- AgScTe2O8 (Cmmm, No. 65): r2SCAN meta-GGA states at the Fermi level per eV per atom of its element (Ag 4d) 0.26, states at the Fermi level per eV per atom of its element (Sc 3d) 0.003, states at the Fermi level per eV per atom of its element (Te 5s) 0.004, states at the Fermi level per eV per atom of its element (Te 5p) 0.002, states at the Fermi level per eV per atom of its element (O 2p) 0.020